Calculated properties

crystal & symmetry & theory & remark & result \\
\hline
GdOs2CP & Cmcm & r2SCAN meta-GGA & - & highest phonon frequency 972 cm-1; mean phonon frequency 265 cm-1; Debye temperature of the mean phonon frequency 508 K; widest phonon gap 455 cm-1; zero point energy 49.3 meV/atom; isochoric specific heat at 298 K 0.182 J/(g K) \\
BaPdMoO6 & #149 & r2SCAN meta-GGA & - & highest phonon frequency 738 cm-1; mean phonon frequency 350 cm-1; Debye temperature of the mean phonon frequency 671 K; widest phonon gap 131 cm-1; zero point energy 65.1 meV/atom; isochoric specific heat at 298 K 0.394 J/(g K) \\
C2H4O2N2 & #14 & r2SCAN+rVV10 & - & highest phonon frequency 3141 cm-1; highest longitudinal phonon frequency at gamma 3140 cm-1; mean phonon frequency 1094 cm-1; Debye temperature of the mean phonon frequency 2099 K; widest phonon gap 1249 cm-1; zero point energy 203.5 meV/atom \\
Sr3VN3 & Cmcm & r2SCAN meta-GGA & - & highest phonon frequency 789 cm-1; highest longitudinal phonon frequency at gamma 788 cm-1; mean phonon frequency 273 cm-1; Debye temperature of the mean phonon frequency 523 K; widest phonon gap 230 cm-1; zero point energy 50.7 meV/atom \\
As2SeS2 & #14 & r2SCAN+rVV10 & - & highest phonon frequency 376 cm-1; highest longitudinal phonon frequency at gamma 374 cm-1; mean phonon frequency 184 cm-1; Debye temperature of the mean phonon frequency 353 K; widest phonon gap 29 cm-1; zero point energy 34.3 meV/atom \\
Sc5Te3 & #193 & r2SCAN meta-GGA & - & highest phonon frequency 287 cm-1; mean phonon frequency 156 cm-1; Debye temperature of the mean phonon frequency 299 K; widest phonon gap 0 cm-1; zero point energy 29.0 meV/atom; isochoric specific heat at 298 K 0.312 J/(g K) \\
titanium monoselenide (TiSe) & #62 & r2SCAN meta-GGA & may be too low, without LO-TO splitting & highest phonon frequency 300 cm-1 \\
BaGaCr2O8 & #147 & r2SCAN+U & has imaginary modes; may be too low, without LO-TO splitting & highest phonon frequency 997 cm-1 \\
BaCaMgSbP & Cmc21 & r2SCAN+rVV10 & - & highest phonon frequency 332 cm-1; highest longitudinal phonon frequency at gamma 332 cm-1; mean phonon frequency 159 cm-1; Debye temperature of the mean phonon frequency 306 K; widest phonon gap 0 cm-1; zero point energy 29.6 meV/atom \\
CdCl2-type CdBr2 & R-3m & r2SCAN+rVV10 & - & highest phonon frequency 185 cm-1; highest longitudinal phonon frequency at gamma 183 cm-1; mean phonon frequency 104 cm-1; Debye temperature of the mean phonon frequency 199 K; widest phonon gap 0 cm-1; zero point energy 19.3 meV/atom \\
CuMnCr4Se8 & #216 & r2SCAN meta-GGA & - & highest phonon frequency 275 cm-1; mean phonon frequency 171 cm-1; Debye temperature of the mean phonon frequency 328 K; widest phonon gap 8 cm-1; zero point energy 31.8 meV/atom; isochoric specific heat at 298 K 0.342 J/(g K) \\
SrRuO4 & #141 & r2SCAN meta-GGA & - & highest phonon frequency 878 cm-1; mean phonon frequency 318 cm-1; Debye temperature of the mean phonon frequency 609 K; widest phonon gap 418 cm-1; zero point energy 59.1 meV/atom; isochoric specific heat at 298 K 0.471 J/(g K) \\
ScCr2VO6 & R3 & r2SCAN+U & - & highest phonon frequency 705 cm-1; highest longitudinal phonon frequency at gamma 690 cm-1; mean phonon frequency 396 cm-1; Debye temperature of the mean phonon frequency 761 K; widest phonon gap 11 cm-1; zero point energy 73.7 meV/atom \\
ZrPdSi & #62 & r2SCAN meta-GGA & may be too low, without LO-TO splitting & highest phonon frequency 374 cm-1 \\
Hf2TiN & #71 & r2SCAN meta-GGA & - & highest phonon frequency 631 cm-1; mean phonon frequency 255 cm-1; Debye temperature of the mean phonon frequency 490 K; widest phonon gap 98 cm-1; zero point energy 47.5 meV/atom; isochoric specific heat at 298 K 0.203 J/(g K) \\
samarium(III) arsenate (SmAsO4) & #88 & r2SCAN meta-GGA & - & highest phonon frequency 891 cm-1; highest longitudinal phonon frequency at gamma 891 cm-1; mean phonon frequency 392 cm-1; Debye temperature of the mean phonon frequency 753 K; widest phonon gap 221 cm-1; zero point energy 73.0 meV/atom \\
La3SbO7 & #63 & r2SCAN meta-GGA & - & highest phonon frequency 724 cm-1; mean phonon frequency 302 cm-1; Debye temperature of the mean phonon frequency 580 K; widest phonon gap 0 cm-1; zero point energy 56.2 meV/atom; isochoric specific heat at 298 K 0.344 J/(g K) \\
SrAl2(PO4)2F2 & #19 & r2SCAN meta-GGA & - & highest phonon frequency 1186 cm-1; highest longitudinal phonon frequency at gamma 1186 cm-1; mean phonon frequency 495 cm-1; Debye temperature of the mean phonon frequency 950 K; widest phonon gap 243 cm-1; zero point energy 92.1 meV/atom \\
Ti2ZnC MAX phase & - & r2SCAN meta-GGA & - & highest phonon frequency 682 cm-1; mean phonon frequency 312 cm-1; Debye temperature of the mean phonon frequency 598 K; widest phonon gap 188 cm-1; zero point energy 57.9 meV/atom; isochoric specific heat at 298 K 0.464 J/(g K) \\
Pt2AlCrO8 & Immm & r2SCAN meta-GGA & may be too low, without LO-TO splitting & highest phonon frequency 777 cm-1 \\
SrMgO2 & Pnma & r2SCAN meta-GGA & - & highest phonon frequency 687 cm-1; highest longitudinal phonon frequency at gamma 687 cm-1; mean phonon frequency 315 cm-1; Debye temperature of the mean phonon frequency 605 K; widest phonon gap 0 cm-1; zero point energy 58.6 meV/atom \\
TlTaS3 & #62 & r2SCAN meta-GGA & - & highest phonon frequency 443 cm-1; highest longitudinal phonon frequency at gamma 442 cm-1; mean phonon frequency 176 cm-1; Debye temperature of the mean phonon frequency 338 K; widest phonon gap 51 cm-1; zero point energy 32.7 meV/atom \\
ZnBeSe2 & #115 & r2SCAN meta-GGA & - & highest phonon frequency 543 cm-1; highest longitudinal phonon frequency at gamma 543 cm-1; mean phonon frequency 231 cm-1; Debye temperature of the mean phonon frequency 443 K; widest phonon gap 119 cm-1; zero point energy 43.0 meV/atom \\
MgCdSe2 & R3m & r2SCAN+rVV10 & - & highest phonon frequency 322 cm-1; highest longitudinal phonon frequency at gamma 322 cm-1; mean phonon frequency 158 cm-1; Debye temperature of the mean phonon frequency 303 K; widest phonon gap 65 cm-1; zero point energy 29.3 meV/atom \\